Relaxed structures from a DFT study of Mn on In's site at the P core of the Lomer edge dislocation in InP (F-43m)

They can include metastable forms and reference structures, such as a clean host or a free molecule. Learned potentials proposed many of the starting structures, and made any amorphous part.

The defect in the dipole's cell (In279MnP280, charge -2, net moment 4.2 μB), relaxed in r2SCAN:
560
Lattice="20.6708 -20.9767 -2.0937 20.6722 20.9767 2.0832 0 0 16.707" pbc="T T T"
In 13.119 -12.49 -0.051
In 20.697 -18.761 -0.006
P 22.859 -17.26 -0.007
P 18.729 -17.204 -0.005
In 21.26 -12.772 -0.007
In 25.395 -12.805 -0.008
In 17.199 -12.646 -0.01
P 27.553 -11.353 -0.008
P 23.347 -11.262 -0.007
P 19.28 -11.202 -0.005
P 11.022 -11.106 -0.003
P 15.214 -11.112 -0.007
In 8.951 -6.924 -0.004
In 13.092 -6.924 -0.006
In 17.187 -6.837 -0.005
In 21.203 -6.741 -0.006
In 25.364 -6.733 -0.007
In 29.589 -6.654 -0.008
In 33.798 -6.654 -0.008
P 11.022 -5.538 -0.003
P 6.934 -5.436 -0.002
P 15.11 -5.437 -0.004
P 19.124 -5.231 -0.005
P 23.239 -5.225 -0.006
P 27.42 -5.174 -0.007
P 35.967 -5.174 -0.009
P 31.693 -5.066 -0.008
In 9.653 -1.227 -0.003
In 12.392 -1.227 -0.003
In 1.565 -0.766 0
In 5.723 -0.849 -0.002
In 16.32 -0.848 -0.004
In 20.479 -0.766 -0.005
In 24.695 -0.73 -0.006
In 38.692 -0.729 -0.01
In 28.98 -0.629 -0.008
In 34.407 -0.629 -0.009
P 31.693 4.542 1.991
In 29.597 8.486 2.034
P 20.231 -20.208 2.082
In 23.121 -15.785 2.081
In 18.998 -15.738 2.081
P 25.279 -14.314 2.081
P 21.111 -14.247 2.082
P 17.113 -14.078 2.082
In 19.293 -9.756 2.082
In 23.365 -9.758 2.081
In 27.55 -9.801 2.08
In 11.022 -9.703 2.075
In 15.209 -9.706 2.076
P 8.924 -8.326 2.086
P 13.119 -8.326 2.084
P 17.265 -8.26 2.082
P 25.453 -8.256 2.081
P 21.313 -8.22 2.083
P 29.62 -8.213 2.08
In 11.022 -4.13 2.084
In 7.063 -4.019 2.086
In 14.98 -4.019 2.084
In 18.899 -3.767 2.083
In 23.02 -3.737 2.082
In 27.273 -3.654 2.081
In 36.114 -3.654 2.079
In 31.694 -3.506 2.08
P 9.072 -2.578 2.085
P 12.972 -2.579 2.086
P 5.255 -2.281 2.087
P 16.789 -2.281 2.084
P 20.88 -2.222 2.083
P 25.048 -2.206 2.083
P 38.339 -2.205 2.078
P 29.366 -2.107 2.08
P 34.02 -2.107 2.079
In 8.504 2.006 2.086
In 13.54 2.006 2.085
In 4.21 2.181 2.087
In 17.834 2.181 2.083
In 22.018 2.216 2.083
In 26.113 2.261 2.081
In 37.275 2.261 2.077
In 29.949 2.809 2.081
In 33.438 2.809 2.078
P 11.022 3.205 2.086
P 6.459 3.61 2.087
P 15.585 3.609 2.084
P 19.856 3.717 2.084
P 23.986 3.772 2.083
P 27.812 4.081 2.075
P 35.575 4.081 2.072
In 8.944 8.007 2.086
In 13.101 8.007 2.085
In 17.321 8.171 2.085
In 21.456 8.205 2.082
In 25.516 8.332 2.078
P 11.023 9.601 2.086
P 15.163 9.624 2.085
P 19.368 9.715 2.084
P 23.436 9.775 2.083
P 27.501 9.865 2.079
In 25.529 14.14 2.081
In 17.352 14.244 2.084
In 21.512 14.236 2.083
P 23.591 15.745 2.083
P 19.477 15.752 2.084
In 31.694 5.789 4.128
In 20.699 -18.761 4.17
P 22.86 -17.26 4.17
P 18.731 -17.202 4.171
In 21.261 -12.772 4.17
In 25.395 -12.805 4.169
In 17.202 -12.647 4.17
In 13.125 -12.458 4.162
P 27.553 -11.353 4.169
P 23.348 -11.261 4.17
P 19.28 -11.202 4.171
P 11.022 -11.094 4.173
P 15.226 -11.1 4.171
In 8.951 -6.921 4.173
In 13.092 -6.921 4.171
In 17.186 -6.838 4.17
In 21.203 -6.741 4.171
In 25.363 -6.733 4.169
In 29.589 -6.654 4.169
In 33.798 -6.654 4.168
P 11.021 -5.537 4.174
P 6.933 -5.435 4.174
P 15.11 -5.436 4.173
P 19.124 -5.232 4.171
P 23.238 -5.225 4.17
P 27.419 -5.175 4.169
P 35.967 -5.175 4.167
P 31.693 -5.067 4.168
In 9.652 -1.227 4.173
In 12.391 -1.227 4.174
In 1.566 -0.766 4.176
In 5.723 -0.848 4.175
In 16.32 -0.848 4.173
In 20.478 -0.766 4.171
In 24.693 -0.731 4.171
In 38.694 -0.73 4.166
In 28.972 -0.635 4.167
In 34.415 -0.635 4.166
P 7.935 0.615 4.175
P 14.108 0.615 4.173
P 3.754 0.736 4.176
P 18.289 0.736 4.172
P 22.484 0.768 4.171
P 26.697 0.836 4.17
P 36.69 0.837 4.167
P 30.578 1.389 4.166
P 32.808 1.389 4.163
In 11.023 4.801 4.174
In 6.653 5.103 4.175
In 15.392 5.102 4.173
In 19.595 5.192 4.172
In 23.717 5.239 4.169
In 27.709 5.512 4.163
In 35.678 5.511 4.159
P 8.921 6.44 4.174
P 13.124 6.44 4.173
P 17.436 6.662 4.173
P 21.604 6.73 4.171
P 25.602 6.899 4.17
P 29.602 7.136 4.16
P 33.785 7.136 4.158
In 11.023 11.167 4.174
In 15.166 11.176 4.173
In 19.35 11.219 4.172
In 23.422 11.222 4.17
In 27.506 11.271 4.162
P 17.262 12.721 4.173
P 25.451 12.717 4.169
P 13.095 12.764 4.174
P 21.402 12.756 4.172
In 19.696 17.24 4.172
In 23.817 17.21 4.171
P 21.835 18.755 4.171
In 29.59 8.519 6.247
P 20.231 -20.208 6.259
In 23.121 -15.785 6.258
In 19 -15.738 6.26
P 25.279 -14.314 6.258
P 21.112 -14.246 6.259
P 17.113 -14.079 6.26
In 19.294 -9.756 6.26
In 23.366 -9.758 6.259
In 27.55 -9.801 6.257
In 11.022 -9.696 6.262
In 15.213 -9.7 6.261
P 8.923 -8.323 6.263
P 13.12 -8.323 6.262
P 17.268 -8.257 6.261
P 25.454 -8.256 6.258
P 21.313 -8.22 6.259
P 29.62 -8.213 6.257
In 11.022 -4.13 6.262
In 7.063 -4.019 6.263
In 14.98 -4.019 6.261
In 18.898 -3.768 6.26
In 23.019 -3.737 6.259
In 27.27 -3.657 6.257
In 36.116 -3.657 6.255
In 31.694 -3.508 6.257
P 9.072 -2.578 6.262
P 12.972 -2.579 6.262
P 5.255 -2.281 6.264
P 16.789 -2.281 6.261
P 20.88 -2.222 6.26
P 25.047 -2.206 6.259
P 38.339 -2.205 6.255
P 29.364 -2.109 6.256
P 34.021 -2.109 6.255
In 8.504 2.006 6.263
In 13.54 2.006 6.262
In 4.21 2.181 6.264
In 17.834 2.181 6.26
In 22.017 2.215 6.26
In 26.105 2.258 6.258
In 37.283 2.258 6.254
In 29.922 2.762 6.257
In 33.465 2.761 6.254
P 11.022 3.205 6.262
P 6.459 3.61 6.263
P 15.585 3.609 6.261
P 19.856 3.717 6.261
P 23.984 3.774 6.259
P 27.813 4.077 6.256
P 35.574 4.077 6.253
P 31.694 4.48 6.252
In 8.944 8.007 6.263
In 13.101 8.007 6.262
In 17.32 8.171 6.261
In 21.455 8.205 6.259
In 25.514 8.33 6.257
P 11.023 9.601 6.262
P 15.163 9.624 6.262
P 19.368 9.715 6.26
P 23.435 9.775 6.26
P 27.49 9.877 6.257
In 25.53 14.139 6.257
In 17.352 14.244 6.261
In 21.512 14.236 6.26
P 23.592 15.745 6.259
P 19.477 15.752 6.261
In 20.699 -18.761 8.348
P 22.86 -17.26 8.347
P 18.731 -17.202 8.349
In 21.261 -12.772 8.348
In 25.395 -12.805 8.346
P 27.553 -11.353 8.346
P 23.348 -11.261 8.347
P 19.28 -11.202 8.348
In 21.203 -6.741 8.348
In 25.363 -6.734 8.346
In 29.589 -6.655 8.345
In 33.798 -6.655 8.345
P 19.124 -5.232 8.349
P 23.238 -5.226 8.347
P 27.419 -5.175 8.347
P 35.967 -5.175 8.344
P 31.693 -5.067 8.345
In 16.32 -0.848 8.349
In 20.478 -0.766 8.348
In 24.692 -0.732 8.348
In 38.695 -0.731 8.343
In 28.966 -0.644 8.346
In 34.421 -0.644 8.345
P 18.29 0.736 8.348
P 22.484 0.769 8.348
P 26.697 0.837 8.347
P 36.691 0.837 8.344
P 30.577 1.38 8.347
P 32.809 1.379 8.344
In 15.392 5.103 8.35
In 19.595 5.192 8.349
In 23.715 5.238 8.348
In 27.704 5.507 8.347
In 35.683 5.506 8.344
In 31.694 5.824 8.345
P 17.436 6.662 8.35
P 21.604 6.73 8.348
P 25.602 6.898 8.348
P 29.591 7.141 8.346
P 33.796 7.141 8.345
In 19.35 11.218 8.349
In 23.422 11.221 8.348
In 27.502 11.277 8.347
P 17.262 12.72 8.349
P 25.448 12.72 8.347
P 21.402 12.756 8.348
In 19.696 17.24 8.349
In 23.818 17.209 8.348
P 21.836 18.755 8.348
In 17.202 -12.647 8.35
In 13.125 -12.458 8.361
P 11.022 -11.094 8.351
P 15.226 -11.1 8.351
In 8.951 -6.921 8.353
In 13.092 -6.921 8.352
In 17.186 -6.838 8.351
P 11.022 -5.537 8.351
P 6.933 -5.435 8.352
P 15.11 -5.436 8.35
In 9.653 -1.227 8.351
In 12.392 -1.228 8.351
In 1.566 -0.766 8.353
In 5.723 -0.848 8.352
P 7.935 0.615 8.351
P 14.108 0.615 8.35
P 3.754 0.736 8.353
In 11.023 4.801 8.351
In 6.653 5.103 8.352
P 8.921 6.44 8.351
P 13.124 6.44 8.35
In 11.023 11.167 8.351
In 15.166 11.176 8.35
P 13.095 12.764 8.35
P 20.231 -20.208 10.436
In 23.121 -15.785 10.436
In 18.998 -15.738 10.439
P 25.279 -14.314 10.435
P 21.112 -14.247 10.437
P 17.113 -14.079 10.438
In 19.293 -9.756 10.438
In 23.365 -9.758 10.436
In 27.55 -9.801 10.434
In 11.022 -9.703 10.449
In 15.21 -9.706 10.446
P 8.924 -8.326 10.44
P 13.119 -8.326 10.439
P 17.265 -8.26 10.439
P 25.453 -8.256 10.435
P 21.313 -8.221 10.436
P 29.62 -8.213 10.434
In 11.022 -4.13 10.44
In 7.064 -4.019 10.441
In 14.98 -4.019 10.439
In 18.898 -3.767 10.437
In 23.019 -3.737 10.436
In 27.271 -3.657 10.436
In 36.116 -3.657 10.433
In 31.694 -3.508 10.434
P 9.072 -2.578 10.439
P 12.972 -2.579 10.44
P 5.255 -2.281 10.441
P 16.788 -2.281 10.438
P 20.88 -2.222 10.436
P 25.047 -2.206 10.436
P 38.339 -2.205 10.431
P 29.364 -2.109 10.436
P 34.022 -2.109 10.435
In 8.504 2.006 10.44
In 13.54 2.006 10.438
In 4.21 2.181 10.441
In 17.834 2.181 10.437
In 22.017 2.215 10.437
In 26.105 2.258 10.437
In 37.283 2.258 10.433
In 29.922 2.762 10.437
In 33.465 2.761 10.434
P 11.023 3.205 10.439
P 6.459 3.61 10.44
P 15.585 3.609 10.438
P 19.856 3.717 10.438
P 23.984 3.774 10.437
P 27.813 4.077 10.438
P 35.574 4.076 10.435
P 31.694 4.48 10.438
In 8.944 8.007 10.44
In 13.101 8.007 10.439
In 17.321 8.171 10.438
In 21.455 8.205 10.437
In 25.514 8.33 10.438
In 29.591 8.519 10.445
P 11.023 9.601 10.439
P 15.163 9.624 10.439
P 19.368 9.715 10.438
P 23.435 9.775 10.436
P 27.49 9.877 10.436
In 25.53 14.139 10.438
In 17.353 14.243 10.438
In 21.513 14.236 10.437
P 23.592 15.745 10.436
P 19.477 15.751 10.437
In 20.698 -18.761 12.525
P 22.86 -17.26 12.524
P 18.729 -17.204 12.525
In 21.26 -12.772 12.526
In 25.395 -12.805 12.523
In 17.199 -12.646 12.53
P 27.553 -11.353 12.523
P 23.347 -11.262 12.524
P 19.28 -11.202 12.525
P 11.022 -11.106 12.527
P 15.215 -11.111 12.529
In 8.951 -6.924 12.53
In 13.092 -6.923 12.529
In 17.187 -6.837 12.527
In 21.203 -6.741 12.525
In 25.363 -6.733 12.524
In 29.589 -6.654 12.522
In 33.798 -6.654 12.522
P 11.022 -5.538 12.528
P 6.934 -5.436 12.528
P 15.11 -5.436 12.527
P 19.124 -5.231 12.525
P 23.238 -5.225 12.524
P 27.42 -5.175 12.524
P 35.967 -5.175 12.522
P 31.693 -5.067 12.523
In 9.652 -1.227 12.527
In 12.391 -1.227 12.528
In 1.565 -0.766 12.53
In 5.723 -0.848 12.529
In 16.32 -0.848 12.526
In 20.478 -0.766 12.525
In 24.693 -0.731 12.525
In 38.694 -0.731 12.52
In 28.972 -0.635 12.524
In 34.415 -0.635 12.523
P 7.935 0.615 12.528
P 14.108 0.615 12.527
P 3.754 0.736 12.53
P 18.29 0.736 12.525
P 22.484 0.768 12.525
P 26.697 0.836 12.524
P 36.69 0.837 12.521
P 30.578 1.389 12.528
P 32.808 1.388 12.525
In 11.023 4.801 12.527
In 6.653 5.103 12.528
In 15.392 5.102 12.527
In 19.595 5.192 12.527
In 23.718 5.239 12.527
In 27.709 5.512 12.532
In 35.678 5.511 12.528
P 8.921 6.44 12.528
P 13.124 6.44 12.527
P 17.436 6.662 12.527
P 21.604 6.73 12.525
P 25.602 6.899 12.526
P 29.602 7.136 12.533
P 33.786 7.137 12.531
In 11.023 11.167 12.527
In 15.166 11.176 12.527
In 19.35 11.218 12.526
In 23.422 11.221 12.526
In 27.506 11.271 12.532
P 17.262 12.72 12.527
P 25.451 12.717 12.525
P 13.095 12.764 12.527
P 21.403 12.756 12.525
In 19.696 17.24 12.525
In 23.817 17.21 12.525
P 21.835 18.755 12.525
In 13.119 -12.49 12.574
In 31.694 5.789 12.562
P 20.23 -20.208 14.613
In 23.119 -15.784 14.612
In 18.993 -15.738 14.613
P 25.279 -14.314 14.611
P 21.109 -14.248 14.613
P 17.108 -14.081 14.614
In 19.294 -9.756 14.613
In 23.366 -9.758 14.612
In 27.55 -9.801 14.611
In 11.022 -9.709 14.616
In 15.213 -9.707 14.615
P 8.924 -8.329 14.617
P 13.12 -8.329 14.615
P 17.267 -8.259 14.614
P 25.454 -8.256 14.612
P 21.313 -8.22 14.613
P 29.62 -8.213 14.611
In 11.022 -4.131 14.616
In 7.063 -4.019 14.617
In 14.98 -4.019 14.615
In 18.899 -3.767 14.614
In 23.02 -3.737 14.612
In 27.273 -3.654 14.612
In 36.114 -3.654 14.61
In 31.694 -3.506 14.61
P 9.072 -2.579 14.616
P 12.972 -2.579 14.616
P 5.255 -2.281 14.617
P 16.789 -2.281 14.614
P 20.88 -2.222 14.613
P 25.048 -2.206 14.613
P 38.339 -2.205 14.608
P 29.366 -2.107 14.612
P 34.02 -2.107 14.611
In 8.504 2.006 14.617
In 13.54 2.006 14.615
In 4.21 2.181 14.618
In 17.835 2.182 14.614
In 22.018 2.216 14.614
In 26.113 2.261 14.614
In 37.275 2.261 14.61
In 29.949 2.809 14.613
In 33.438 2.808 14.61
P 11.022 3.205 14.616
P 6.459 3.61 14.617
P 15.585 3.609 14.615
P 19.856 3.717 14.615
P 23.986 3.772 14.613
P 27.812 4.082 14.619
P 35.575 4.081 14.616
In 8.944 8.008 14.616
In 13.101 8.007 14.616
In 17.321 8.171 14.615
In 21.456 8.205 14.615
In 25.516 8.331 14.617
P 11.023 9.601 14.616
P 15.163 9.624 14.616
P 19.368 9.715 14.614
P 23.436 9.775 14.613
P 27.501 9.865 14.615
In 25.529 14.14 14.613
In 17.352 14.244 14.615
In 21.512 14.236 14.614
P 23.591 15.745 14.613
P 19.477 15.752 14.614
P 31.694 4.542 14.699
In 29.597 8.486 14.659
P 7.935 0.615 16.705
P 14.109 0.615 16.704
P 3.754 0.736 16.706
P 18.29 0.736 16.702
P 22.485 0.768 16.702
P 26.699 0.835 16.701
P 36.689 0.836 16.697
P 30.577 1.397 16.7
P 32.809 1.396 16.698
In 11.022 4.801 16.704
In 6.653 5.103 16.705
In 15.392 5.103 16.703
In 19.596 5.193 16.703
In 23.723 5.239 16.701
In 27.74 5.542 16.701
In 35.647 5.542 16.697
Mn 31.694 5.795 16.699
P 8.921 6.44 16.705
P 13.124 6.44 16.704
P 17.437 6.662 16.703
P 21.607 6.729 16.702
P 25.607 6.896 16.701
P 29.7 7.06 16.7
P 33.687 7.06 16.698
In 11.023 11.167 16.704
In 15.166 11.176 16.704
In 19.35 11.219 16.703
In 23.422 11.221 16.702
In 27.502 11.27 16.7
P 17.262 12.721 16.703
P 25.449 12.718 16.701
P 13.095 12.764 16.704
P 21.402 12.756 16.702
In 19.696 17.24 16.702
In 23.817 17.21 16.701
P 21.835 18.755 16.702
